- PbCdSn2S4 in C2/m: MACE-MPA-0 (machine-learned potential) formation enthalpy -0.46 eV/atom
- Fe3Mo3Sn2 in Amm2, uniaxial [001] strain of -1.2%: GGA-PBEsol magnetic moment 0.87 μ_B/atom
- Al3GaIn2N4P2 in P1: GGA-PBE cell length a 5.663 angstrom, unit cell dimension b 6.034 angstrom, unit cell dimension c 6.088 angstrom, theoretical density 4.548 g/cm^3, average nearest-neighbor distance 2.048 angstrom, smallest first-neighbour distance of gallium 1.950 angstrom
- PdIr2GeSi2 in P4mm, at 4 GPa: GGA-PBE average DOS within approximately ±0.4 eV of the Fermi level 0.495 states/eV per atom